First-principles data

We ran r²SCAN0 on Y7FeI12 [R-3] and found that its calculated widest DOS gap near the Fermi level EF is 0.863 eV, its calculated energy of the lowest unoccupied state relative to the highest occupied state is 0.863 eV and its maximum local spin moment is 1.982 μB.

When Ti4N2AsSb [P-6m2] is calculated with DFT (r2SCAN), the lattice parameter a is 3.226 Å and the c-axis lattice parameter is 12.17 Å.

We ran hybrid DFT (HSE06) on a neutral vacancy on the Y sublattice (V_{Y}) (3-fold site) in Y5Ni2As [Fmmm] (vs. pure elements, 32 atoms/cell) (remark: doubtful: it includes the strain energy of another functional's geometry) and found that its E_form is 1.32 eV.

We ran hybrid DFT (HSE06) on TaNb3Sn8 [P422] and found that its compression modulus is 110 GPa.

We ran optB88-vdW on Sc8Si [I4/mmm] and found that its near-Fermi-level density of states (DOS, window half-width ≈ 0.4 eV) is 1.626 states/eV per atom.

We ran DFT (r2SCAN) on Fe7Ir [P4/mmm] and found that its lattice parameter a is 4.109 Å and its c-axis lattice parameter is 5.782 Å.

We ran r²SCAN+D3(BJ) on N substituting for O (site 2 of 3) in Ca3MgO4 [Pmmm] (1 in 16) and found that its total spin magnetic moment of the cell is 1 μB and its maximum local spin moment is 0.797 μB.

We ran revTPSS on Y4Hf2As5P [Cm] (remark: doubtful: it includes the strain energy of another functional's geometry) and found that its E_form is -1.48 eV/atom.

We ran r²SCAN+rVV10 on the (010) surface of PbCdOCl2 [P21/c] (18.1 Å film) and found that its E_vac − E_VBM is 7.08 eV.

We ran DFT (r2SCAN) on a neutral vacancy on the Pt sublattice (V_{Pt}) in SrPtAl6 [P4/mmm] (cell size N_atoms = 32) and found that its average displacement of first-nearest-neighbor atoms away from the defect site is -0.027 Å and its largest displacement of a host atom is 0.053 Å.

We ran hybrid DFT (HSE06) on a substitutional Si impurity at the P site (Si_{P}) in ScAgP2O7 [C2] (1-in-6 replacement) and found that its calculated widest DOS gap near the Fermi level EF is 4.402 eV, its total spin magnetic moment of the cell is 1 μB and its maximum local spin moment is 0.301 μB.

When Pt4Cu5(001) surface [I4/mmm] (thickness t = 7.6 Å) is calculated with PET-OMat-S (machine-learned potential), the surface energy γ is 1.78 J/m^2.